DFT results

Calculations on a Ga atom (neighbours O at 1.82, 1.86, 1.88 and 1.91 Å; nearest metal Zn at 2.98 Å; 2.56 Å from the defect) at interstitial H (charge +1; as a hydroxyl; nearest metals Ga at 2.4 Å, Ga at 2.5 Å, Ga at 2.6 Å, In at 2.8 Å and Zn at 2.8 Å) in amorphous In-Ga-Zn oxide (In:Ga:Zn = 2:3:1) with HSE06 ΔSCF on r²SCAN geometries (remark: not checked against measurements; a learned potential made the glass; without the cell's charged background, about 0.2 eV higher per unit of positive charge) yield a ΔEB(Ga 2p) with respect to the pristine-film Ga average of 0.27 eV.
Calculations on a Ga atom (neighbours O at 1.86, 1.89 and 1.90 Å; H at 1.54 Å; nearest metal Ga at 3.09 Å; 1.54 Å from the defect) at an O vacancy holding one H (charge -1; as H on metal; the missing O was bonded to 3 Ga; nearest metals Ga at 1.7 Å, Ga at 1.8 Å, Ga at 2.2 Å, In at 3.2 Å and Ga at 3.4 Å) in amorphous In-Ga oxide (In:Ga = 1:5) with LAK ΔSCF on r²SCAN geometries (remark: not checked against measurements; a learned potential made the glass; metals trap two of the electrons, and in HSE06 such forms are almost never as stable as charge +1; without the cell's charged background, about 0.2 eV higher per unit of positive charge) yield a ΔEB(Ga 2p) with respect to the pristine-film Ga average of 0.22 eV.
Calculations on Ga on Al's site next to Hf on Al's site in α-Al2O3 [R-3c] (charge -1, atom: Ga with 3 O at 1.93 Å, part of the defect) with HSE06 ΔSCF on r²SCAN geometries (remark: such values missed their lab check, which had only other elements) yield a Ga 2p core-level binding energy shift relative to substitutional Ga on the Al site in charge state 0 of -2.21 eV.
Calculations on Au on Ga's site in beta-Ga2O3 [C2/m] (charge -2, on the Ga site with 6 O at 1.94 to 2.07 Å, atom: Ga with 6 O at 1.87 to 2.06 Å, 3.1 Å from the defect) with PBEsol ΔSCF on r²SCAN geometries (remark: such values missed their lab check, which had only other elements) yield a Ga 2p binding energy shift with respect to the corresponding site in the pristine bulk of -0.90 eV and a Ga 2p core-level shift with respect to the site-averaged pristine bulk value of -0.96 eV.